Simulation summary

a-InGaZnO (In:Ga:Zn = 2:3:1), H atom (neighbours Ga at 1.59 Å (which has 3 O), In at 1.86 Å (5 O); nearest O at 2.64 and 2.64 Å) at an O vacancy holding one H (charge -1; as H on metal; the missing O was bonded to 2 In and 1 Ga; nearest metals Ga at 1.8 Å, In at 2.2 Å, In at 2.2 Å, Ga at 3.4 Å and In at 3.5 Å) / LAK on r²SCAN geometries (remark: such values missed their lab check, which had only other elements; a learned potential made the glass; it may ionize in a larger cell; metals trap two of the electrons, and in HSE06 such forms are almost never as stable as charge +1; includes a lasting rearrangement of the glass) / NQCC C_Q for ²H 0.114 MHz / electric field gradient asymmetry parameter 0.09
Al3V in I4/mmm, interstitial V, D022 structure / RPBE (remark: not checked against measurements) / defect formation energy (effective), E_f^eff, for the on-stoichiometry crystal at 300 °C 4.76 eV